Computed values

Compound & Space group & System & Theory & Remark & Result \\
\hline
zinc-blende GaP & F-43m & B on Ga's site, with the pure elements as reservoirs & rev-vdW-DF2 with HSE06 band edges & not checked against measurements & formation energy for E$_F$ in the middle of the band gap 1.01 eV; favoured charge state with the Fermi energy at the middle of the band gap 0.00 e \\
3C-silicon carbide & F$\bar{4}$3m & Zn at an interstitial site, in the lowest-energy configuration along its migration path & r²SCAN & not checked against measurements & ΔV$_{rel}$ (q = +2, E$_F$ = E$_V$) 12.4 Å³; relaxation volume for q = +2, E$_F$ at the CBM 11.5 Å³ \\
low-density amorphous structure of InGaZnO$_4$ at 5.24 grams per cubic centimetre & - & Ga atom (neighbours O at 1.82, 1.83, 1.85 and 1.89 Å; nearest metal Zn at 3.13 Å; 4.71 Å from the defect) at an O vacancy (charge +1; the missing O was bonded to 2 Ga and 1 Zn; nearest metals Ga at 1.8 Å, Zn at 2.1 Å, Ga at 2.7 Å, Zn at 3.1 Å and Zn at 3.6 Å) & r²SCAN & a learned potential made the glass; this form is never the stable one in HSE06 & atomic s spin population ρ$_s$ in the PAW sphere 0.003 electrons; p contribution to the atom's net spin in its projector augmented-wave (PAW) sphere 0.003 electrons; spin-up minus spin-down d occupation in the atom's PAW sphere 0.001 electrons \\
MoO(OH)* + H* → MoO* + H$_2$O* on Si-terminated tetragonal MoSi$_2$(112) & - & - & harmonic transition-state theory on r2SCAN+rVV10//rev-vdW-DF2 & the same calculation in rev-vdW-DF2 missed its lab check on barriers; the saddle is only one stage's, and another may be higher; DFT didn't follow the whole path & log10 of the forward rate constant in s⁻¹ at 200 °C, per site at unit coverages -4.6; log10 of the forward rate constant in s⁻¹ at 300 °C, per site at unit coverages -1.6; log10 of the forward rate constant in s⁻¹ at 400 °C, per site at unit coverages 0.5; log₁₀(k_−1/s⁻¹), reverse step, per site with θ = 1 for each reacting adsorbate, T = 300 °C 9.5 \\
bare Mo(110) & - & reaction [C5H7O2]* + Ru(EtCp)2 → EtCp* + [C5H7O2]Ru(EtCp)* (Ru(EtCp)2 = bis(ethylcyclopentadienyl)ruthenium) at a full inhibitor layer of acetylacetone (enol) (bound by Hacac → C5H7O2* + ½ H2; 3.3 per nm²), 1.54 nm² cell & optB88-vdW//r2SCAN+rVV10 & not checked against measurements; from a constrained structure, not a true saddle & saddle-point energy relative to the isolated reactants 4.56 eV; surface reaction barrier starting from the adsorbed state 5.38 eV \\
gaseous InMe2(nPr)⁺ & - & doublet, cation of: dimethyl(propyl)indium & ωB97X-D3(BJ) & - & net atomic charge of indium in the Hirshfeld scheme 0.74 e; net Hirshfeld charge of each methyl (CH3) ligand -0.03 e; Hirshfeld charge on the propyl ligand 0.32 e; Hirshfeld spin density on In 0.14; Hirshfeld spin population on each methyl ligand 0.04; Hirshfeld spin population on the propyl ligand 0.78 \\
gas-phase DI channel e⁻ + NH$_2$I → 2e⁻ + NHI⁺ + H & - & - & PBE0-D3(BJ)//ωB97X-D3(BJ) & not checked against measurements; a ground state's spin is unsure & thermochemical onset at 0 K 13.41 eV \\
AlN(10$\bar{1}$0) with NH$_2$ and H coadsorbed on all surface Al and N sites, respectively (one per site) & - & reaction N-AlMe2* + N → N-AlMe(CH2)* + NH (hydrogen abstraction by a radical; following N-H* + AlMe3 → N-AlMe2* + CH4; the grafted Al is bonded to one N and one NH2 of the surface), slab area 0.93 nm² per cell & HSE06-D3(BJ)//r2SCAN+rVV10 & - & E$_{LUMO}$ − E$_{vac}$ of the slab after reaction, with any gaseous byproduct removed -2.22 eV \\
CuCl + SiH$_2$Cl$_2$ → Cu(SiHCl$_2$) + HCl (silylation, gas phase) & - & - & CCSD(T)//ωB97X-D3(BJ) & not checked against measurements; its basis overbinds saddles with such heavy atoms, so the barrier is probably too low & 298 K activation enthalpy for the singlet channel measured from the separated-reactant asymptote 74.7 kJ/mol \\
a-Al$_2$O$_3$ (7.2 OH/nm²) & - & reaction Mo(CO)6 → Mo(CO)5* + CO at a full inhibitor layer of hexafluoroacetylacetone (enol) (bound by Hhfac + OH* → C5HO2F6* + H2O; 2.7 per nm²), simulation cell cross-section 1.11 nm² & rev-vdW-DF2//r2SCAN+rVV10 & not checked against measurements; from a constrained structure, not a true saddle; one patch of a glass that a learned potential made; the slab has a lower form & saddle-point energy relative to the isolated reactants 6.74 eV; surface reaction barrier starting from the adsorbed state 7.14 eV \\
2H-molybdenum diselenide & - & B substituting for Mo & HSE06 & not checked against measurements & lowest value of q among the stable charge states -2 e \\
a-In$_2$O$_3$ & - & In atom (bonded to 5 O at 2.10 to 2.18 Å), non-defective cell, melt-quench realization 1 & r²SCAN & such values missed their lab check, which had only other elements; a learned potential made the glass & ¹¹⁵In quadrupole coupling C_Q (eQV_zz/h) 297 MHz; EFG asymmetry parameter η 0.12 \\
wurtzite GaN alloyed with Ca and Ge at 16.7% and 16.7% of the cation sites, respectively & - & σ = 0, single SQS configuration, Ga$_{32}$Ca$_8$Ge$_8$N$_{48}$ & PBEsol & not checked against measurements & a 3.272 Å; unit-cell dimension along the c axis 5.271 Å \\
gaseous Ru(EtCp)(dmpd) & - & name: (2,4-dimethylpentadienyl)(ethylcyclopentadienyl)ruthenium (DER) & binary-encounter-Bethe (BEB) theory on Hartree-Fock orbitals with an ωB97M-V threshold & not checked against measurements; Hartree-Fock's electronic state may differ from DFT's & total electron ionization cross section at 8 eV 0.310 Å²; total electron ionization cross section at 10 eV 1.23 Å²; total electron ionization cross section at 12 eV 3.07 Å²; total electron ionization cross section at 15 eV 6.54 Å²; total electron ionization cross section at 20 eV 14.5 Å²; total electron ionization cross section at 30 eV 26.4 Å² \\
non-crystalline In–Ga–Zn oxide with [In]:[Ga]:[Zn] = 10:1:1 & - & O atom (bonded to 4 In; 3.79 Å from the defect) at an O vacancy holding two H (charge 0; as two H on metals; the missing O was bonded to 3 In; nearest metals In at 1.7 Å, In at 2.3 Å, In at 2.3 Å, In at 3.1 Å and In at 3.6 Å) & r²SCAN & not checked against measurements; a learned potential made the glass; with the core hole its sign may differ & initial-state contribution to the O 1s binding energy shift from the average over O atoms in the defect-free film 0.12 eV; initial-state chemical shift of the O 1s XPS binding energy from the same atom's defect-free value 0.09 eV \\
Nb lattice-matched in-plane to an Ag(100) substrate & - & - & rev-vdW-DF2 & the same calculation in r2SCAN+rVV10 missed its lab check on wetting; the program warned about an electronic state & monolayer binding energy per adatom, relative to atoms in vacuum, for the first ML (> 0 if bound) 5.96 eV \\
Ru(cyclo[C(CH(CH2)(CH3))CHCHC(CH3)CHCH])(chd) adsorbed on Ru(10-15) & - & chd: 1,3-cyclohexadiene & r2SCAN+rVV10//rev-vdW-DF2 & the same calculation in rev-vdW-DF2 missed its lab check & formation energy w.r.t. Ru(s) + CH$_4$(g) + H$_2$(g) 12.21 eV \\
2×1-reconstructed Si(001), otherwise Br-terminated & - & reaction SiH4(g) → SiH3* + H* (dissociative adsorption) at the two atoms of one dimer (bare Si and bare Si), periodic surface cell, 2.36 nm² & transition-state theory on HSE06-D3(BJ)//r2SCAN+rVV10 & r2SCAN+rVV10 missed its lab check on barriers & decadic logarithm of the rate per available site in 1/s, from the gas phase over the barrier, at 1 Torr and 800 °C 4.5; decadic logarithm of the rate per available site in 1/s, from the gas phase over the barrier, at 1 Torr and 1000 °C 4.3; log10 of the surface reaction rate constant in s⁻¹, starting from the adsorbed state, at 400 °C 10.6; log10 of the surface reaction rate constant in s⁻¹, starting from the adsorbed state, at 600 °C 11.0; log10 of the surface reaction rate constant in s⁻¹, starting from the adsorbed state, at 800 °C 11.3; log10 of the surface reaction rate constant in s⁻¹, starting from the adsorbed state, at 1000 °C 11.4 \\
gaseous TeCl(OEt) & - & name: chloro(ethoxo)tellurium & binary-encounter-Bethe (BEB) theory on Hartree-Fock orbitals with an ωB97M-V threshold & not checked against measurements & peak total electron-impact ionisation cross-section 14.3 Å²; electron impact energy at maximum σ$_{ion}$ 71 eV \\
an isolated pair of neutral He and Zr atoms & - & lowest electronic state found, head-on collision, by centre-of-mass energy & scalar-relativistic MP2 & not checked against measurements & r$_{min}$(E = 1000 eV) 0.2559 Å; r$_{min}$(E = 3000 eV) 0.1445 Å \\
gaseous BI & - & name: boron monoiodide & PBE0-D3(BJ)//ωB97X-D3(BJ) & - & ionisation energy (vertical) 9.26 eV; adiabatic ionisation potential (AIP) 9.05 eV \\
the gas-phase dissociative electron attachment e⁻ + HfEt → Hf + C2H5⁻ & - & - & B2GP-PLYP-D3(BJ)//ωB97X-D3(BJ) & not checked against measurements; an atom's spin-orbit lowering may be too small & thermochemical onset at 0 K 3.07 eV \\
(101) face of alpha-cristobalite SiO$_2$ carrying 4.9 hydroxyls per square nanometre as single silanols & - & C atom (bonded to 2 H, N and C) of intact adsorbed AlH3(NEtMe2), areal coverage of 0.61 per square nanometer & HSE06 ΔSCF on r2SCAN+rVV10 geometries & its lab check passed, but had no case like this & C 1s XPS binding energy referred to the vacuum level of the surface before adsorption and calibrated to a single measured peak 291.69 eV \\
cubic aluminum phosphide & - & Cr substituting for Al, atoms exchanged with reservoirs of the pure elements & HSE06 & a hybrid suits this metal reservoir poorly; not checked against measurements & formation energy for E$_F$ in the middle of the band gap 1.93 eV; favoured charge state with the Fermi energy at the middle of the band gap 0.00 e; formation energy (charge +1, Fermi level at VBM) 1.40 eV; formation energy (charge 0, Fermi level at VBM) 1.93 eV; formation energy (charge -1, Fermi level at VBM) 3.32 eV \\